First-principles data

DFT (r2SCAN) gives Dy2InGe2 (P4/mbm, #127) an E_f of -0.81 eV/atom.
DFT (r2SCAN) predicts that Sr2Zn5Al5 (Pmmm, #47) has an E_f of -0.24 eV/atom.